When Cu5In (P-62m) is calculated with HISS, the density of states within about 0.2 eV of the Fermi level is 0.211 states/eV per atom.

When a (110) film of CoIr2Zn (slab thickness of about 8 Å) is calculated with PBEsol, the density of states within about 0.2 eV of the Fermi level is 1.180 states/eV per atom, the spin polarisation near the Fermi level is -30.85 % and the largest spin moment on one atom is 1.531 μB.

When the (11-20) facet of rhombohedral CoFeNiPt (#160) (3.9 Å thick) is calculated with r2SCAN, the density of states within about 0.2 eV of the Fermi level is 0.760 states/eV per atom, the spin polarisation near the Fermi level is -56.33 % and the largest spin moment on one atom is 3.242 μB.

We ran r2SCAN on the (001) surface of HfCo4Ge6 (I-42m) (4.3 Å film) and found that its density of states within about 0.2 eV of the Fermi level is 0.566 states/eV per atom.

When the (100) surface of AuCu2Zn (I-4m2) (9.4 Å film) is calculated with WC (remark: doubtful), the density of states within about 0.2 eV of the Fermi level is 0.264 states/eV per atom.

When the (11-20) surface of MoRu4Co (P-6m2) (4.0 Å film) is calculated with r2SCAN, the density of states within about 0.2 eV of the Fermi level is 1.010 states/eV per atom, the spin polarisation near the Fermi level is 2.39 % and the largest spin moment on one atom is 2.115 μB.

When a (11-20) film of ordered Hf0.5Ti0.5Ni (~8 Å thick, indexed on the ordered crystal's axes, outermost Ni replaced by Co) is calculated with PBEsol, the density of states within about 0.2 eV of the Fermi level is 0.866 states/eV per atom.

When the (001) facet of tetragonal Co4Sn6Y (#121) (13.9 Å thick) is calculated with r2SCAN, the density of states within about 0.2 eV of the Fermi level is 0.601 states/eV per atom.

We ran r2SCAN on ScZn2 (P6/mmm) and found that its density of states within about 0.2 eV of the Fermi level is 0.600 states/eV per atom and its mean Fermi velocity is 5.309 10⁵ m/s.

We ran EV93 on the (100) facet of tetragonal Ag7Al (#139) (10.1 Å thick) (remark: doubtful) and found that its density of states within about 0.2 eV of the Fermi level is 0.372 states/eV per atom.

When the (11-20) facet of hexagonal CaGeZn (#187) (6.3 Å thick) is calculated with LDA, the density of states within about 0.2 eV of the Fermi level is 0.545 states/eV per atom.

When the (0001) facet of trigonal AlCu2Ni3 (#164) (18.5 Å thick) is calculated with r2SCAN, the density of states within about 0.2 eV of the Fermi level is 0.829 states/eV per atom.